Simulation summary

Within PBEsol+DMFT, VTaHf2S8 (space group P3m1, #156) is found to have a largest local d moment surviving at long times in the paramagnet of 1.123 μB, a largest instantaneous d-electron local moment of 2.015 μB and a quasiparticle mass renormalisation of 1.952.
Within PBEsol+DMFT, Mo3NbSe7Te (space group P3m1, #156) is found to have a largest local d moment surviving at long times in the paramagnet of 0.235 μB, a largest instantaneous d-electron local moment of 1.770 μB and a quasiparticle mass renormalisation of 1.140.
CoCu (space group P-3m1) (at 5 GPa) was studied in PBEsol+DMFT, where its largest local d moment surviving at long times in the paramagnet equals 0.695 μB, its largest instantaneous d-electron local moment equals 1.581 μB and its quasiparticle mass renormalisation equals 1.981.
Ga2Co5Fe (space group I4/mmm, #139) ([100] axis strained by +2%, remaining dimensions unchanged) was studied in PBEsol+DMFT, where its largest local d moment surviving at long times in the paramagnet equals 2.546 μB and its largest instantaneous d-electron local moment equals 2.771 μB.
Within PBEsol+DMFT, alpha-MoNiO4 (+2.4% equibiaxial strain in (001)) is found to have a largest local d moment surviving at long times in the paramagnet of 1.855 μB and a largest instantaneous d-electron local moment of 1.902 μB.
CoTe (space group I4/m, #87) was studied in PBEsol+DMFT, where its largest local d moment surviving at long times in the paramagnet equals 0.260 μB, its largest instantaneous d-electron local moment equals 1.407 μB and its quasiparticle mass renormalisation equals 1.565.
Within PBEsol+DMFT, FePdF6 (space group R-3) is found to have a largest local d moment surviving at long times in the paramagnet of 4.776 μB and a largest instantaneous d-electron local moment of 4.799 μB.
TaPdF6 (space group Fm-3m, #225) (pressurized to 2 GPa) was studied in PBEsol+DMFT, where its largest local d moment surviving at long times in the paramagnet equals 0.968 μB and its largest instantaneous d-electron local moment equals 1.005 μB.